Simulation summary

compound  system  theory  remark  ²H quadrupolar coupling constant (C_Q) [MHz]  EFG asymmetry parameter η
amorphous In-Ga-O with In:Ga = 1:5  H atom (of a hydroxyl; nearest O at 0.968 and 2.07 Å; its O has Ga at 1.92 Å (which has 5 O), In at 2.12 Å (5 O)) at an O vacancy holding two H (charge +2; as one H on metal and a hydroxyl; the missing O was bonded to 3 Ga; nearest metals Ga at 1.9 Å, Ga at 1.9 Å, Ga at 3.1 Å, Ga at 3.8 Å and Ga at 3.9 Å)  LAK on r²SCAN geometries  such values missed their lab check, which had only other elements; a learned potential made the glass  0.289  0.03